With r2SCAN, we obtain for an O atom (bonded to 1 In, 2 Ga and 1 Zn; 3.96 Å from the defect) at interstitial H (charge +1; as a hydroxyl; nearest metals Ga at 2.4 Å, In at 2.6 Å, In at 2.8 Å, Zn at 2.9 Å and Ga at 3.1 Å) in amorphous InGaZnO4 (cooled at 270 K/ps) (remark: such values missed their lab check; a learned potential made the glass) a ¹⁷O C_Q of -3.00 MHz and an asymmetry parameter of the nuclear quadrupole interaction of 0.58. With r2SCAN, we obtain for an O atom (bonded to 2 In, 1 Ga and 1 Zn; 2.82 Å from the defect) at an O vacancy holding one H (charge +1; as H on metal; the missing O was bonded to 1 In, 1 Ga and 1 Zn; nearest metals Ga at 1.6 Å, In at 2.1 Å, Zn at 2.4 Å, Zn at 3.2 Å and Zn at 3.3 Å) in a-In–Ga–Zn–O with cation ratio In:Ga:Zn = 1:1:2 (remark: such values missed their lab check; a learned potential made the glass) a ¹⁷O C_Q of -2.03 MHz and an asymmetry parameter of the nuclear quadrupole interaction of 0.70. With r2SCAN, we obtain for an O atom (bonded to 2 In and 1 Ga; 3.87 Å from the defect) at interstitial H (charge +1; as a hydroxyl; nearest metals Zn at 2.4 Å, Zn at 2.5 Å, In at 2.5 Å, Zn at 2.5 Å and Ga at 2.6 Å) in a-In–Ga–Zn–O with cation ratio In:Ga:Zn = 5:1:6 (remark: such values missed their lab check; a learned potential made the glass) a ¹⁷O C_Q of 4.61 MHz and an asymmetry parameter of the nuclear quadrupole interaction of 0.17. Calculations on an O atom (bonded to 3 In and 1 Ga; 2.73 Å from the defect) at an O vacancy holding two H (charge +2; as one H on metal and a hydroxyl; the missing O was bonded to 4 In; nearest metals In at 2.1 Å, In at 2.2 Å, In at 2.3 Å, In at 2.6 Å and In at 3.6 Å) in a-InGaO (In:Ga = 2:1) with r2SCAN (remark: such values missed their lab check; a learned potential made the glass) yield a ¹⁷O C_Q of 2.84 MHz and an asymmetry parameter of the nuclear quadrupole interaction of 0.23. With HSE06 on r²SCAN geometries, we obtain for an O atom (bonded to 1 Ga and 3 Zn; 3.11 Å from the defect) at interstitial H (charge -1; as a hydroxyl; nearest metals Ga at 2.4 Å, Zn at 2.4 Å, Zn at 2.7 Å, Zn at 3.1 Å and Zn at 3.2 Å) in amorphous Ga-Zn oxide (Ga:Zn = 1:1) (remark: such values missed their lab check; a learned potential made the glass; metals trap two of the electrons, and in HSE06 such forms are almost never as stable as charge +1; includes a lasting rearrangement of the glass) a ¹⁷O C_Q of -1.95 MHz. Calculations on an O atom (bonded to 3 In at 2.07 to 2.15 Å) in amorphous In-Ga-Zn oxide (In:Ga:Zn = 3:1:2) (defect-free, quenched sample 5) with r²SCAN with semicore states (remark: such values missed their lab check; a learned potential made the glass) yield a ¹⁷O C_Q of 5.03 MHz. Calculations on an O atom (bonded to 1 In, 1 Ga and 1 Zn; 3.92 Å from the defect) at interstitial H (charge +1; as a hydroxyl; nearest metals Zn at 2.5 Å, In at 2.5 Å, In at 2.6 Å, Ga at 2.7 Å and In at 3.1 Å) in amorphous In-Ga-Zn oxide (In:Ga:Zn = 2:1:1) with r2SCAN (remark: such values missed their lab check; a learned potential made the glass) yield a ¹⁷O C_Q of 5.74 MHz and an asymmetry parameter of the nuclear quadrupole interaction of 0.45. With r2SCAN, we obtain for an O atom (bonded to 3 In and 1 Zn; 3.07 Å from the defect) at an O vacancy holding one H (charge -1; as H on metal; the missing O was bonded to 3 In and 1 Ga; nearest metals In at 1.6 Å, In at 1.7 Å, In at 2.5 Å, In at 3.3 Å and In at 3.4 Å) in a-In–Ga–Zn–O with cation ratio In:Ga:Zn = 4:1:1 (remark: such values missed their lab check; a learned potential made the glass; it may ionize in a larger cell; metals trap two of the electrons, and in HSE06 such forms are almost never as stable as charge +1) a ¹⁷O C_Q of 3.59 MHz and an asymmetry parameter of the nuclear quadrupole interaction of 0.35.